[r2SCAN+D3(BJ)] In3P2As in C2, (100)-oriented surface, 6.3 Å film: ionisation energy = 5.3 eV
[r2SCAN+D4] MgCd2STe2 in P3m1, (11-20) surface, 6.6 Å film: ionisation energy = 5.8 eV
[r2SCAN+D3(BJ)-ATM] zircon-type ScVO4 in I41/amd, (110) surface, 12.0 Å film: ionisation energy = 8.1 eV
[r2SCAN] TiVC in I-4m2, (100)-oriented surface, 4.1 Å film: ionisation energy = 3.6 eV
[vdW-DF3-opt1] lithium niobate-type magnesium metatitanate, (11-20)-oriented surface, 10.1 Å film: ionisation energy = 7.2 eV
[rVV10] MnPtSe4 in C2/m, nanosheet, 1 layer (remark: not the ground state): ionisation energy = 5.4 eV
[PBEsol] B5P2AsSb2 in Imm2, (010)-oriented surface, 6.8 Å film: ionisation energy = 4.9 eV
[PBEsol] Rb3Mn2Br7 in I4/mmm, (001)-oriented surface, 13.6 Å film (remark: not the ground state): ionisation energy = 3.9 eV